{"compound": "Br₄Cl₃Nb₃Te", "space_group": "P3m1", "method": "r2SCAN+rVV10", "electron band mass [m0]": 2.90}
{"compound": "VBr4", "space_group": "P-42m", "method": "r2SCAN+U+rVV10", "electron band mass [m0]": 5.10}
{"compound": "Ag₂Br₈IK", "space_group": "P1̄", "method": "r2SCAN+rVV10", "energy above the hull (EAH) [meV atom⁻¹]": 70, "cohesive energy [eV atom⁻¹]": 2.16, "density ρ [g cm⁻³]": 4.44, "SOC-corrected formation energy [eV atom⁻¹]": -0.444}
{"compound": "IrMgZn₄", "space_group": "P6/mmm", "method": "r²SCAN", "compression modulus [GPa]": 115}